First-principles data

r2SCAN+U run on RbCoAsF6 (P1) finished: per-atom electron population of the occupied Rb(4p) states = 6.0, Rb 4p-band center vs. VBM (occupied states) = -8.75 eV, per-atom electron population of the occupied Co(3d) states = 7.1, Co 3d-band center vs. VBM (occupied states) = -2.39 eV, per-atom electron population of the occupied As(4s) states = 1.6, As 4s-band center vs. VBM (occupied states) = -7.66 eV
r2SCAN+U run on PbCd2Ni6Te3O18 (P6_3/m) finished: per-atom electron population of the occupied O(2p) states = 5.1, O 2p-band center vs. VBM (occupied states) = -2.96 eV
r²SCAN run on La2NiCu5 (Cmcm) finished: per-atom electron population of the occupied La(5d) states = 2.5, mean energy of the filled lanthanum 5d states measured from the Fermi level = -2.48 eV, per-atom electron population of the occupied La(4f) states = 0.2, mean energy of the filled lanthanum 4f states measured from the Fermi level = -1.88 eV, per-atom electron population of the occupied Ni(3d) states = 8.9, mean energy of the filled nickel 3d states measured from the Fermi level = -1.47 eV
r2SCAN+rVV10 run on C8H8N2O2 (P-1) finished: per-atom electron population of the occupied N(2p) states = 2.3, N 2p-band center vs. VBM (occupied states) = -6.51 eV
r2SCAN+U run on SrV2O4 (Pmmn) finished: per-atom electron population of the occupied V(3d) states = 3.1, V 3d-band center vs. VBM (occupied states) = -2.50 eV, per-atom electron population of the occupied O(2p) states = 5.1, O 2p-band center vs. VBM (occupied states) = -4.28 eV
r²SCAN run on Sc5In2Te2 (Cmce) finished: per-atom electron population of the occupied Sc(3d) states = 1.9, mean energy of the filled scandium 3d states measured from the Fermi level = -1.77 eV, per-atom electron population of the occupied In(5s) states = 1.2, mean energy of the filled indium 5s states measured from the Fermi level = -6.01 eV, per-atom electron population of the occupied In(5p) states = 2.8, mean energy of the filled indium 5p states measured from the Fermi level = -2.04 eV
r²SCAN run on SrAg4Sb2 (R-3m) finished: per-atom electron population of the occupied Ag(4d) states = 9.9, mean energy of the filled silver 4d states measured from the Fermi level = -5.11 eV, per-atom electron population of the occupied Sb(5s) states = 1.7, mean energy of the filled antimony 5s states measured from the Fermi level = -9.81 eV, per-atom electron population of the occupied Sb(5p) states = 4.4, mean energy of the filled antimony 5p states measured from the Fermi level = -2.92 eV
r²SCAN run on HoCoSn (Pnma) finished: per-atom electron population of the occupied Sn(5p) states = 3.2, mean energy of the filled tin 5p states measured from the Fermi level = -2.76 eV
r²SCAN run on La2NiSi3 (Fmmm) finished: per-atom electron population of the occupied Si(3p) states = 2.9, mean energy of the filled silicon 3p states measured from the Fermi level = -2.99 eV
r2SCAN+rVV10 run on La7ReBr12 (R-3) finished: per-atom electron population of the occupied Br(4p) states = 5.3, mean energy of the filled bromine 4p states measured from the Fermi level = -5.21 eV
r²SCAN run on Sc6CoTe2 (P-62m) finished: per-atom electron population of the occupied Te(5p) states = 4.6, mean energy of the filled tellurium 5p states measured from the Fermi level = -4.68 eV
r²SCAN run on K2Cd(SeO3)2 (R-3m) finished: per-atom electron population of the occupied K(3p) states = 6.0, K 3p-band center vs. VBM (occupied states) = -11.74 eV, per-atom electron population of the occupied Cd(4d) states = 9.9, Cd 4d-band center vs. VBM (occupied states) = -6.20 eV, per-atom electron population of the occupied Se(4p) states = 2.2, Se 4p-band center vs. VBM (occupied states) = -4.54 eV